We ran rev-vdW-DF2//r2SCAN+rVV10 on the reaction O-H* + Ru(tmm)(CO)3 → O-Ru(CO)3(tmm·H)* (Ru(tmm)(CO)3 = tricarbonyl(trimethylenemethane)ruthenium) at a full inhibitor layer of bis(dimethylamino)dimethylsilane (bound by SiMe2(NMe2)2 + H* → SiC4H12N* + C2H7N; 1.7 per nm²) on amorphous HfO2 with 6.7 OH per nm² (1.19 nm² cell) (remark: not checked against measurements; one patch of a glass that a learned potential made) and found that its transition-state energy relative to the separated reactants is 1.78 eV, its activation barrier from the adsorbed state is 2.17 eV, its ΔE_TS, inhibited minus uninhibited surface, each at its best site is 1.25 eV and its energy of the adsorbed products relative to the separated reactants is 1.31 eV.
When the reaction [C2H3O2]* + RuCpEt(CO)2 → [C2H3O2]Ru(C5H5)Et(CO)* + CO (RuCpEt(CO)2 = dicarbonyl(cyclopentadienyl)(ethyl)ruthenium) at a full inhibitor layer of acetic acid (bound by AcOH + OH* → C2H3O2* + H2O; 0.7 per nm²) on methylated a-SiO2 (SiOCH model) with 2.8 Si-CH3 and 1.4 OH per nm² (1.45 nm² supercell) is calculated with rev-vdW-DF2//r2SCAN+rVV10 (remark: not checked against measurements; an unconfirmed saddle; one patch of a glass that a learned potential made; the slab may have a lower form), the transition-state energy relative to the separated reactants is 1.98 eV and the activation barrier from the adsorbed state is 2.51 eV.
When the reaction Mo(CO)6 → Mo(CO)5* + CO at a full inhibitor layer of acetylacetone (enol) (bound by Hacac + OH* → C5H7O2* + H2O; 3.6 per nm²) on OH-terminated amorphous Al2O3 (7.2 OH nm⁻²) (1.11 nm² supercell) is calculated with ωB97M-V//r2SCAN+rVV10 (remark: not checked against measurements; a surface atom is drawn up, over an unknown barrier; an unconfirmed saddle; one patch of a glass that a learned potential made; the slab has a lower form), the transition-state energy relative to the separated reactants is 1.39 eV and the activation barrier from the adsorbed state is 1.92 eV.
We ran optB88-vdW//r2SCAN+rVV10 on the reaction Ru(tmm)(CO)3 → Ru(tmm)(CO)2* + CO* (Ru(tmm)(CO)3 = tricarbonyl(trimethylenemethane)ruthenium) at a full inhibitor layer of acetic acid (bound by AcOH → C2H3O2* + ½ H2; 7.6 per nm²) on bare Ru(0001) slab (1.57 nm² supercell) (remark: not checked against measurements; a surface atom is drawn up, over an unknown barrier; from a constrained structure, not a true saddle; its electronic state is in doubt; other bonds change too) and found that its transition-state energy relative to the separated reactants is 5.40 eV, its activation barrier from the adsorbed state is 5.88 eV and its ΔE_TS, inhibited minus uninhibited surface, each at its best site is 8.55 eV.
We ran HSE06-D3(BJ)//r2SCAN+rVV10 on the reaction O-[C6H11]* + MoO2Cl2 → O-MoOCl2(O[C6H11])* at a full inhibitor layer of 3-hexyne (bound by hexyne + H* → C6H11*; 2.7 per nm²) on model native oxide of Mo: a-MoO3, 4.1 OH nm⁻² (1.46 nm² supercell) (remark: not checked against measurements; one patch of a glass that a learned potential made) and found that its transition-state energy relative to the separated reactants is 0.49 eV, its activation barrier from the adsorbed state is 1.21 eV and its energy of the adsorbed products relative to the separated reactants is -0.95 eV.
We ran rev-vdW-DF2 on r2SCAN+rVV10 geometries on the reaction Ti-O + H2O → Ti-OH + H-O of one molecule with one Ti-O bond in TiO2 in non-crystalline form (3 typical bonds, averaged) (remark: barely checked against measurements; a learned potential made the glass; probably about 0.2 eV too low, to judge by coupled cluster on molecules; the search is unsure in glasses with a metal; at some sites the attacked bond doesn't fully break; at some sites a higher saddle may lie on the way) and found that its relative TS energy ΔE_TS (w.r.t. the gas-phase reactant and guest-free glass) is 1.27 eV.
We ran rev-vdW-DF2//r2SCAN+rVV10 on the reaction MoCl5 → MoCl4* + Cl* at a full inhibitor layer of 3-hexyne (bound by hexyne → C6H9* + ½ H2; 3.0 per nm²), less one molecule per cell, on bare Pt(111) slab (1.67 nm² supercell) (remark: not checked against measurements; an unconfirmed saddle) and found that its transition-state energy relative to the separated reactants is -0.84 eV, its activation barrier from the adsorbed state is 0.69 eV and its ΔE_TS, inhibited minus uninhibited surface, each at its best site is 1.51 eV.
We ran optB88-vdW//r2SCAN+rVV10 on the reaction Mo(NtBu)2(NMe2)2 → Mo(NtBu)2(NMe2)* + NMe2* (Mo(NtBu)2(NMe2)2 = bis(tert-butylimido)bis(dimethylamido)molybdenum) at a full inhibitor layer of butanal (bound by butanal → C4H7O* + ½ H2; 4.0 per nm²), less one molecule per cell, on bare W(110) slab (1.48 nm² supercell) (remark: not checked against measurements; the inhibitors move aside, over an unknown barrier) and found that its transition-state energy relative to the separated reactants is 0.66 eV, its activation barrier from the adsorbed state is 1.93 eV, its ΔE_TS, inhibited minus uninhibited surface, each at its best site is 5.45 eV and its energy of the adsorbed products relative to the separated reactants is -0.70 eV.
We ran HSE06-D3(BJ)//r2SCAN+rVV10 on the reaction O-H* + Ru(EtCp)2 → O-Ru(EtCp)* + EtCpH (Ru(EtCp)2 = bis(ethylcyclopentadienyl)ruthenium) at a full inhibitor layer of bis(dimethylamino)dimethylsilane (bound by SiMe2(NMe2)2 + H* → SiC4H12N* + C2H7N; 2.0 per nm²) on β-Si3N4(0001) with mixed OH/NH termination (6.0 and 6.0 groups per nm², respectively) (1.50 nm² supercell) (remark: not checked against measurements; from a constrained structure, not a true saddle; the slab has a lower form) and found that its transition-state energy relative to the separated reactants is 3.77 eV, its activation barrier from the adsorbed state is 4.44 eV and its ΔE_TS, inhibited minus uninhibited surface, each at its best site is 2.80 eV.
When the reaction O-H* + Hf(NMe2)4 → O-Hf(NMe2)3* + HNMe2 (Hf(NMe2)4 = tetrakis(dimethylamido)hafnium) at a full inhibitor layer of bis(dimethylamino)dimethylsilane (bound by SiMe2(NMe2)2 + H* → SiC4H12N* + C2H7N; 1.4 per nm²), less one molecule per cell, on Cu2O(100) slab with 5.6 bridge-bonded OH per nm² (native Cu oxide model) (1.43 nm² supercell) is calculated with optB88-vdW//r2SCAN+rVV10 (remark: not checked against measurements; an unconfirmed saddle), the transition-state energy relative to the separated reactants is -1.49 eV and the activation barrier from the adsorbed state is 0.11 eV.
We ran rev-vdW-DF2//r2SCAN+rVV10 on the reaction Ru(tmm)(CO)3 → Ru(tmm)(CO)2* + CO (Ru(tmm)(CO)3 = tricarbonyl(trimethylenemethane)ruthenium) at a full inhibitor layer of butylphosphonic acid (bound by BuPO3H2 + H* → PC4H10O3* + H2; 5.1 per nm²), less one molecule per cell, on dimerized Si(100)-(2×1) surface saturated with one H atom per dimer atom (1.18 nm² supercell) (remark: not checked against measurements; from a constrained structure, not a true saddle) and found that its transition-state energy relative to the separated reactants is 5.75 eV, its activation barrier from the adsorbed state is 6.25 eV and its ΔE_TS, inhibited minus uninhibited surface, each at its best site is 4.45 eV.
When the reaction [C5H7O2]* + HfCl4 → Cl* + [C5H7O2]HfCl3* at a full inhibitor layer of acetylacetone (enol) (bound by Hacac + OH* → C5H7O2* + H2O; 2.8 per nm²) on wz-CoO(0001) with 5.7 bridging OH nm⁻², as a model of the native oxide on cobalt (1.40 nm² supercell) is calculated with rev-vdW-DF2//r2SCAN+rVV10 (remark: not checked against measurements; from a constrained structure, not a true saddle; this method nearly closes the oxide's gap), the transition-state energy relative to the separated reactants is -1.24 eV and the activation barrier from the adsorbed state is 0.65 eV.
When the reaction Si-H + CH3OH → Si-OCH3 + H2 of one molecule with one Si-H bond in hydrogenated amorphous silicon carbonitride (SiCN:H) with 39% H (modelled as Si36N22C28H54) (at one 1.49 Å bond picked as typical, with the attacked Si bonded to 2 H and 2 C, and the leaving H to 1 Si) is calculated with r2SCAN+rVV10 (remark: barely checked against measurements; the glass is a bond-switching model; probably about 0.2 eV too low, to judge by coupled cluster on molecules), the relative TS energy ΔE_TS (w.r.t. the gas-phase reactant and guest-free glass) is 1.28 eV and the activation energy relative to the molecule's lowest-energy state next to the bond is 1.84 eV.
When the reaction O-H* + Zr(NMe2)4 → O-Zr(NMe2)3* + HNMe2 (Zr(NMe2)4 = tetrakis(dimethylamido)zirconium) at a full inhibitor layer of acetic acid (bound by AcOH + OH* → C2H3O2* + H2O; 4.5 per nm²), less one molecule per cell, on hydroxylated monoclinic ZrO2(-111), with 4.5 bridging OH per nm² (1.33 nm² cell) is calculated with HSE06-D3(BJ)//r2SCAN+rVV10 (remark: not checked against measurements; an unconfirmed saddle), the transition-state energy relative to the separated reactants is -1.10 eV, the activation barrier from the adsorbed state is 0.03 eV and the ΔE_TS, inhibited minus uninhibited surface, each at its best site is 1.70 eV.
When the reaction Si-O + H2 → Si-H + H-O of one molecule with one Si-O bond in amorphous Si36O75H6 cell representing SiO2 with one OH per six silicon atoms (one scissile bond of 1.64 Å selected for a low-lying transition state, with 4 O around the target Si and 2 Si around the leaving O, whose other bond is at 120° to it) is calculated with rev-vdW-DF2 on r2SCAN+rVV10 geometries (remark: barely checked against measurements; the glass is a bond-switching model; probably about 0.2 eV too low, to judge by coupled cluster on molecules), the relative TS energy ΔE_TS (w.r.t. the gas-phase reactant and guest-free glass) is 2.09 eV and the activation energy relative to the molecule's lowest-energy state next to the bond is 2.27 eV.
We ran RPBE//r2SCAN+rVV10 on the reaction C5H13O2Si* + H2 → C5H14O2Si + H* at a full inhibitor layer of trimethoxy(propyl)silane (bound by Si(nPr)(OMe)3 → SiC5H13O2* + CH3O*; 1.7 per nm²) on bare TiN(100) (1.78 nm² cell) (remark: r2SCAN+rVV10 missed its lab check on layers' densities and losses; a higher saddle may lie on the way) and found that its transition-state energy relative to the separated reactants is 1.15 eV.